DFT results

| formula | space group | system | theory | computed band gap [eV] |
|---|---|---|---|---|
| YSeF (yttrium fluoroselenide) | P6₃mc, #186 | - | DFT-PBEsol | 2.4 |
| ScAl₂N₃ | I-4m2, #119 | -2.25% [100] uniaxial strain, lateral dimensions fixed | GAM | 2.5 |
| MgCd4Se5 | R3m | -1.2% biaxial strain in the (0001) plane | HISS | 2.1 |
| Tl2Ga3P3S3 | Pm | on the lattice of Tl2In3P3S3 | DD-RSH-CAM | 1.1 |